Simulation summary

tetragonal BaZr₂As₂O (space group P4/mmm); r2SCAN meta-GGA; N(E_F): 0.41 per eV per atom
tetragonal manganese ruthenium germanide MnRu₄Ge₃ (space group I4/mmm); r2SCAN meta-GGA; d_NN(Ru–Ge): 2.55 Å; d_NN(Mn–Ru): 2.61 Å
orthorhombic francium gadolinium mercury selenide FrGdHgSe₃ (space group Cmcm); r2SCAN+rVV10; calculated electronic band gap: 1.78 eV
monoclinic Ta₂PtSe₄S₂ (space group C2/m); r2SCAN+rVV10; DOS-weighted average of E − E_F over occupied S 3p states: -3.58 eV
trigonal Ca₃Pd₉B₂Bi (space group P3̄m1); r2SCAN meta-GGA; absorption cross section per unit volume of a small sphere in water from 400 to 700 nm: 24 μm²/μm³; absorption cross section per unit volume of a small sphere in water from 700 to 1350 nm: 5.6 μm²/μm³
Ba3OsN3 (space group P63/m); r2SCAN meta-GGA; dE_g/dP: 12.0 meV/GPa; calculated band gap volume deformation potential: -0.66 eV; calculated V(∂E_g^dir/∂V): -0.27 eV; volume scaling exponent of the magnetic moment: 0.40; B: 54.9 GPa
trigonal copper manganese rhodium oxide CuMnRhO₆ (space group P3̄1c); r2SCAN meta-GGA; energy above the convex hull: 137 meV per atom; E_coh: 4.32 eV per atom; crystal density: 6.01 g/cc
Pd4Al3Si (space group R3); r2SCAN meta-GGA (remark: metallic, and in good metals electrons carry most of the heat); bulk/shear modulus ratio: 2.29; longitudinal elastic wave velocity (v_l): 5.87 km/s; sound velocity v_T (shear mode): 3.08 km/s; mean sound velocity v_m: 3.45 km/s; θ_Debye: 424 K; glass limit of κ_lat: 1.1 W/(m·K)
triclinic barium cerium silver chloride BaCeAg₂Cl₈ (space group P1̄); HSE06 hybrid DFT; calculated electronic band gap: 1.30 eV
tetragonal FeNi₆Pd intermetallic (space group P4/mmm); r2SCAN meta-GGA; spontaneous magnetization: 0.97 T; spin polarization P at the Fermi energy: -66 %
rhombohedral BaPdGaAl intermetallic (space group R3m); r2SCAN meta-GGA; spontaneous magnetization: 0.076 T; spin polarization P at the Fermi energy: 33 %
rhombohedral silver indium tin sulfide AgIn₃Sn₂S₈ (space group R3m); r2SCAN meta-GGA; interband absorption edge: 0.85 eV; total solar absorptance of an opaque surface: 73 %; daylight transmittance of a 10 nm film: 67 %; energy width ΔE of the hyperbolic window: 0.00 eV; mean interband ε″ (800–2500 nm): 3.1
AgHgPS4 (space group Pc); r2SCAN meta-GGA; bulk/shear modulus ratio: 2.13; longitudinal elastic wave velocity (v_l): 3.37 km/s; sound velocity v_T (shear mode): 1.81 km/s; mean sound velocity v_m: 2.02 km/s; θ_Debye: 214 K; glass limit of κ_lat: 0.49 W/(m·K)
monoclinic sodium nickel protactinium sulfide Na₂Ni₂PaS₄ (space group C2/m); HSE06 hybrid DFT; calculated electronic band gap: 0.87 eV
monoclinic Ba₅(AsO₄)₂(SO₄)S (space group Pm); r2SCAN meta-GGA; effective hole mass parallel to b: 0.52 mₑ
orthorhombic Eu₂TiSbO₇ (space group Ima2); r2SCAN meta-GGA; density of states at the Fermi energy including spin-orbit interaction: 0.70 per eV per atom